First-principles data

Compound & Theory & Remark & Result \\
\hline
amorphous As22Si21Te57 & r²SCAN+rVV10 & a learned potential made the glass & dens. 4.680 g cm⁻³; elastic modulus (E) 18.1 GPa; mean coordination number 2.69; mean bond length 2.564 Å; ΔEf 0.0469 eV/atom \\
non-crystalline Ge15As50Se35 (at.%) & r²SCAN & a learned potential made the glass & static dielectric constant 12.7 \\
non-crystalline Hf0.55Al0.45O1.47N0.2 & r²SCAN with HSE06's shift & a learned potential made the glass & theoretical Tauc gap 4.56 eV; optical constant n at 633 nm 1.999 \\
non-crystalline (Ta2O5)0.471(BaO)0.529 & r²SCAN with HSE06's shift & a learned potential made the glass & theoretical Tauc gap 5.07 eV; optical constant n at 633 nm 1.933 \\
non-crystalline (SiO2)0.447(Al2O3)0.199(TiO2)0.311(P2O5)0.043 & r²SCAN with HSE06's shift & a learned potential made the glass & theoretical Tauc gap 4.36 eV; optical constant n at 633 nm 1.729 \\
non-crystalline As40Ge30Se30 & r²SCAN+rVV10 & a learned potential made the glass & dens. 4.689 g cm⁻³; elastic modulus (E) 30.3 GPa; mean coordination number 3.00; mean bond length 2.453 Å; ΔEf -0.0271 eV/atom \\
non-crystalline (HfO2)0.488(La2O3)0.22(ZrO2)0.293 & r²SCAN & a learned potential made the glass & static dielectric constant 20.8 \\
non-crystalline Si34C28N29O9 (at.%, 2.773 g/cm3) & r²SCAN+rVV10 & a learned potential made the glass & elastic modulus (E) 215 GPa; mean coordination number 3.28; mean bond length 1.713 Å; ΔEf -0.684 eV/atom; hydrostatic pressure -1.5 GPa \\
non-crystalline Si0.61Ba0.39O0.87N0.49 & r²SCAN & a learned potential made the glass & static dielectric constant 11.0 \\
non-crystalline (Ta2O5)0.472(Bi2O3)0.154(TiO2)0.26(BaO)0.114 & r²SCAN with HSE06's shift & a learned potential made the glass & theoretical Tauc gap 4.29 eV; optical constant n at 633 nm 2.160 \\
non-crystalline Ge14As31Se43S12 (at.%) & r²SCAN+rVV10 & a learned potential made the glass & dens. 4.088 g cm⁻³; elastic modulus (E) 17.4 GPa; mean coordination number 2.58; mean bond length 2.391 Å; ΔEf -0.103 eV/atom \\
amorphous In82Sn18 oxide & r²SCAN+rVV10 & a learned potential made the glass & dens. 6.841 g cm⁻³; elastic modulus (E) 110 GPa; average cation coordination 5.65; mean bond length 2.140 Å; ΔEf -1.78 eV/atom \\
non-crystalline (Al2O3)0.488(MgO)0.272(B2O3)0.112(SiO2)0.128 & r²SCAN & a learned potential made the glass & static dielectric constant 7.32 \\
non-crystalline Sb20Te43Se37 (at.%) & r²SCAN with HSE06's shift & a learned potential made the glass & optical constant n at 1550 nm 4.437 \\
amorphous Al37Zr33La19Sc11 oxide & r²SCAN with HSE06's shift & a learned potential made the glass & theoretical Tauc gap 5.45 eV; optical constant n at 633 nm 1.978 \\
non-crystalline (Ta2O5)0.708(HfO2)0.23(Sc2O3)0.062 & r²SCAN with HSE06's shift & a learned potential made the glass & theoretical Tauc gap 4.69 eV; optical constant n at 633 nm 2.095 \\
amorphous Hf68La16Sr16 oxide & r²SCAN+rVV10 & a learned potential made the glass & dens. 7.901 g cm⁻³; elastic modulus (E) 113 GPa; average cation coordination 6.36; mean bond length 2.250 Å; ΔEf -3.69 eV/atom \\
a-Co67Fe19P14 (at.%) & r²SCAN & a learned potential made the glass & dens. 8.100 g cm⁻³; mean coordination number 12.3; mean bond length 2.506 Å; ΔEf -0.0581 eV/atom \\
amorphous Si68Al19Ge13 oxide & r²SCAN & a learned potential made the glass & static dielectric constant 4.30 \\
non-crystalline (Al2O3)0.385(SiO2)0.462(Li2O)0.154 & r²SCAN with HSE06's shift & a learned potential made the glass & theoretical Tauc gap 6.19 eV; optical constant n at 633 nm 1.583 \\
non-crystalline (ZrO2)0.54(HfO2)0.38(BaO)0.08 & r²SCAN+rVV10 & a learned potential made the glass & dens. 6.915 g cm⁻³; elastic modulus (E) 129 GPa; average cation coordination 6.59; mean bond length 2.198 Å; ΔEf -3.66 eV/atom \\
non-crystalline Al0.54Si0.46O1.28N0.3 & r²SCAN+rVV10 & a learned potential made the glass & dens. 2.820 g cm⁻³; elastic modulus (E) 126 GPa; average cation coordination 4.22; mean bond length 1.753 Å; ΔEf -2.66 eV/atom \\
non-crystalline (TiO2)0.773(Al2O3)0.147(La2O3)0.08 & r²SCAN & a learned potential made the glass & static dielectric constant 24.3 \\
amorphous Sn58Zr22Hf14In6 oxide & r²SCAN with HSE06's shift & a learned potential made the glass & theoretical Tauc gap 3.33 eV; optical constant n at 633 nm 2.077 \\